r²SCAN+rVV10 run on shorted capacitor of wurtzite Al0.67Sc0.33N (0001) on Pt(111) and under Nb-ended NbN(111), 8 cation planes thick, ordered alloy with zigzag chains of the rarer cation, fcc Pt and rock-salt NbN strained to fit the film, abrupt single-domain model, polarized toward the top interface, at the interface that the polarization points away from (remark: not checked against measurements; the top electrode is strained by up to 5.0%) finished: areal density of contacts from the film's Al to the electrode's Pt = 21.7 per nm², shortest length of contacts from the film's Al to the electrode's Pt = 2.99 Å, mean length of contacts from the film's Al to the electrode's Pt = 3.03 Å